Calculated properties

Crystal & Case & Method & Remark & Initial-state contribution to the Zn 1s binding energy shift from the average over Zn atoms in the defect-free film [eV] & ΔE$_B$(Zn 1s, initial state) with respect to the same site in the defect-free cell [eV] \\
\hline
amorphous In-Zn mixed oxide with a molar In-to-Zn ratio of 1:3 & Zn atom (bonded to 4 O; 3.88 Å from the defect) at interstitial H (charge +1; as a hydroxyl; nearest metals Zn at 2.4 Å, Zn at 2.4 Å, Zn at 2.5 Å, Zn at 2.5 Å and In at 3.0 Å) & r2SCAN meta-GGA & not checked against measurements; a learned potential made the glass; includes a lasting rearrangement of the glass; without the cell's charged background, about 0.2 eV higher per unit of positive charge; with the core hole its sign may differ & 0.28 & 0.07 \\
amorphous In-Zn mixed oxide with a molar In-to-Zn ratio of 1:2 & Zn atom (bonded to 4 O; 2.87 Å from the defect) at interstitial H (charge -1; as H on metal; nearest metals Zn at 1.8 Å, In at 2.0 Å, In at 2.1 Å, Zn at 2.9 Å and Zn at 2.9 Å) & r2SCAN meta-GGA & not checked against measurements; a learned potential made the glass; usually not the lowest form at this charge; includes a lasting rearrangement of the glass; without the cell's charged background, about 0.2 eV higher per unit of positive charge; with the core hole its sign may differ & -0.17 & 0.05 \\
amorphous Ga-Zn oxide (Ga:Zn = 1:1) & Zn atom (bonded to 4 O and 1 H; to 4 O without the defect; 2.20 Å from the defect) at interstitial H (charge -1; as H on metal; nearest metals Zn at 1.6 Å, Zn at 2.2 Å, Zn at 2.4 Å, Zn at 2.8 Å and Ga at 2.8 Å) & r2SCAN meta-GGA & not checked against measurements; a learned potential made the glass; usually not the lowest form at this charge; includes a lasting rearrangement of the glass; without the cell's charged background, about 0.2 eV higher per unit of positive charge; with the core hole its sign may differ & 0.25 & 0.00 \\
amorphous In-Zn oxide (In:Zn = 1:5) & Zn atom (bonded to 5 O; 3.95 Å from the defect) at an O vacancy holding one H (charge -1; as H on metal; the missing O was bonded to 1 In and 3 Zn; nearest metals Zn at 1.9 Å, Zn at 2.0 Å, Zn at 2.1 Å, In at 2.6 Å and Zn at 3.1 Å) & r2SCAN meta-GGA & not checked against measurements; a learned potential made the glass; metals trap two of the electrons, and in HSE06 such forms are almost never as stable as charge +1; without the cell's charged background, about 0.2 eV higher per unit of positive charge; with the core hole its sign may differ & -0.51 & -0.10 \\
a-In–Ga–Zn–O with cation ratio In:Ga:Zn = 1:3:6 & Zn atom (bonded to 4 O; 3.92 Å from the defect) at an O vacancy with one H 4.2 Å away (charge -1; as H on metal; the missing O was bonded to 1 Ga and 3 Zn; the metals nearest to the vacant site are Zn at 1.4 Å, Zn at 1.4 Å, Zn at 1.6 Å, Zn at 3.4 Å and Zn at 3.4 Å) & r2SCAN meta-GGA & not checked against measurements; a learned potential made the glass; metals trap two of the electrons, and in HSE06 such forms are almost never as stable as charge +1; without the cell's charged background, about 0.2 eV higher per unit of positive charge; with the core hole its sign may differ & -0.02 & -0.13 \\
amorphous Ga-Zn mixed oxide with a molar Ga-to-Zn ratio of 1:5 & Zn atom (with a share of the trapped electrons; neighbours O at 1.93 and 1.96 Å; H at 2.05 Å; nearest metal Zn at 2.35 Å; 1.82 Å from the defect) at an O vacancy with one H 2.6 Å away (charge -1; as H on metal; the missing O was bonded to 1 Ga and 2 Zn; the metals nearest to the vacant site are Zn at 1.4 Å, Zn at 1.5 Å, Zn at 1.8 Å, Ga at 2.5 Å and Zn at 2.9 Å) & r2SCAN meta-GGA & not checked against measurements; a learned potential made the glass; it may ionize in a larger cell; metals trap two of the electrons, and in HSE06 such forms are almost never as stable as charge +1; without the cell's charged background, about 0.2 eV higher per unit of positive charge; with the core hole its sign may differ & 1.13 & 1.01 \\
amorphous InGaZnO$_4$ with a low mass density of 5.53 g cm⁻³ & Zn atom (bonded to 4 O; 2.42 Å from the defect) at interstitial H (charge +1; as a hydroxyl; nearest metals Ga at 2.3 Å, Zn at 2.4 Å, Zn at 2.5 Å, Zn at 2.5 Å and Ga at 2.9 Å) & r2SCAN meta-GGA & not checked against measurements; a learned potential made the glass; without the cell's charged background, about 0.2 eV higher per unit of positive charge; with the core hole its sign may differ & 0.50 & 0.53 \\
amorphous In-Zn mixed oxide with a molar In-to-Zn ratio of 2:1 & Zn atom (bonded to 4 O; 2.39 Å from the defect) at interstitial H (charge -1; as a hydroxyl; nearest metals Zn at 2.4 Å, In at 2.8 Å, In at 2.9 Å, In at 3.0 Å and In at 3.1 Å) & r2SCAN meta-GGA & not checked against measurements; a learned potential made the glass; metals trap two of the electrons, and in HSE06 such forms are almost never as stable as charge +1; without the cell's charged background, about 0.2 eV higher per unit of positive charge; with the core hole its sign may differ & 0.10 & 0.09 \\